Simulation summary

[r2SCAN+U] Ba3LaPu2O9 in P3m1, No. 156: energy of formation = -3.29 eV per atom
[r2SCAN] Hf4InSn in Cmmm, No. 65: energy of formation = -0.26 eV per atom
[r2SCAN] KRhHfS3 in P21/m, No. 11: energy of formation = -1.38 eV per atom
[r2SCAN+rVV10] FrGa3Cl8 in C2/m: energy of formation = -1.49 eV per atom
[r2SCAN] Ti4C2SbTe in P-6m2, No. 187: energy of formation = -0.80 eV per atom
[r2SCAN+U] Na2InNpCl6 in R3, No. 146: energy of formation = -1.97 eV per atom
[r2SCAN] CaIrAuGa2 in P4/nmm: energy of formation = -0.63 eV per atom
[r2SCAN+rVV10] RbCdSnBr5 in C2/c, No. 15: energy of formation = -1.16 eV per atom
[r2SCAN] ordered Ba0.8Ca0.2F2 in I4/m, No. 87: energy of formation = -4.17 eV per atom
[r2SCAN+rVV10] KCuZrTe2Se in Cmcm, No. 63: energy of formation = -1.07 eV per atom
[r2SCAN] Sc3Ir2CuAl3 in P-62m: energy of formation = -0.81 eV per atom
[r2SCAN] ZrCo2SiC in Cmcm: energy of formation = -0.55 eV per atom
[r2SCAN+rVV10] Y4MgSe7 in Cm, No. 8: energy of formation = -2.06 eV per atom
[r2SCAN+U] Tl2FeHfO6 in R3: energy of formation = -1.84 eV per atom
[r2SCAN] Y6CSe3S2 in C2/m, No. 12: energy of formation = -1.95 eV per atom
[r2SCAN+rVV10] LiPmTe2 in R-3m: energy of formation = -1.53 eV per atom
[r2SCAN] Pd4Cu3 in R-3m: energy of formation = -0.01 eV per atom
[r2SCAN] CrCmPoO6 in P-31c: energy of formation = -2.04 eV per atom
[r2SCAN+U] Cs2K3PuO6 in C2/m, No. 12: energy of formation = -2.05 eV per atom
[r2SCAN+rVV10] SrBi2Te4 in Cmcm, No. 63: energy of formation = -0.70 eV per atom
[r2SCAN] Tl2GaF5 in Cmcm, No. 63: energy of formation = -2.46 eV per atom
[r2SCAN+rVV10] Cs2SnSeS2 in C2/m, No. 12: energy of formation = -1.15 eV per atom
[r2SCAN+rVV10] KAu3SeS in P3m1, No. 156: energy of formation = -0.42 eV per atom
[r2SCAN+U] sodium tetrafluoroferrate in P21/c, No. 14: energy of formation = -2.79 eV per atom
[r2SCAN+U] KZnPuBr6 in P-31c, No. 163: energy of formation = -1.64 eV per atom
[r2SCAN+rVV10] BaBr4 in P-1, No. 2: energy of formation = -1.51 eV per atom
[r2SCAN] Zr6Rh5Zn in Immm: energy of formation = -0.70 eV per atom
[r2SCAN] Zr2V12P7 in P-6, No. 174: energy of formation = -0.98 eV per atom
[r2SCAN] Ba6Pt2AgAu in R3, No. 146: energy of formation = -0.59 eV per atom
[r2SCAN] CsK2FeH6 in I4/mmm, No. 139: energy of formation = -0.17 eV per atom
[r2SCAN+rVV10] La5PtSe4 in I4/mmm: energy of formation = -2.04 eV per atom
[r2SCAN+U] MnNpO4(OH)2 in P-1, No. 2: energy of formation = -1.92 eV per atom